Calculations on the (11-20) facet of Nb2CO (space group #187) (4.5 Å thick) with DFT (LDA) (remark: doubtful: it includes the strain energy of another functional's geometry) yield a surface energy of 3.0 J/m^2.
With PBE+D3, we obtain for In6Sb2AsP3 (space group #157) (remark: doubtful: it includes the strain energy of another functional's geometry) a formation energy from the elements of -0.2 eV atom⁻¹.